First-principles data

formula  symmetry  case  functional  remark  result
wurtzite GaN  P63mc  As on N's site next to interstitial Ga, charge +3  r²SCAN  such values missed their lab check, which had only other elements  initial-state Ga 2p binding-energy shift from the perfect crystal (one atom 1.2 Å from the defect's centre) 3.00 eV; initial-state Ga 2p binding-energy shift from the perfect crystal (mean over 2 atoms 2.1 Å from the defect's centre) 2.06 eV; initial-state Ga 2p binding-energy shift from the perfect crystal (one atom 2.7 Å from the defect's centre) 1.98 eV; initial-state Ga 2p binding-energy shift from the perfect crystal (one atom 3.0 Å from the defect's centre, the lower in value of 2 sorts there) 1.27 eV; initial-state Ga 2p binding-energy shift from the perfect crystal (one atom 3.0 Å from the defect's centre, the higher in value of 2 sorts there) 1.81 eV; initial-state Ga 2p binding-energy shift from the perfect crystal (one atom 3.3 Å from the defect's centre) 1.24 eV
beta-Ga2O3  C2/m  N on O's site next to N on O's site, charge 0, on the O site with 3 Ga at 1.84 to 1.94 Å  r²SCAN  such values missed their lab check, which had only other elements  initial-state Ga 2p binding-energy shift from the perfect crystal (mean over 4 atoms 2.3 Å from the defect's centre) 0.08 eV; initial-state Ga 2p binding-energy shift from the perfect crystal (mean over 2 atoms 2.4 Å from the defect's centre) 0.03 eV; initial-state Ga 2p binding-energy shift from the perfect crystal (one atom 4.4 Å from the defect's centre) -0.10 eV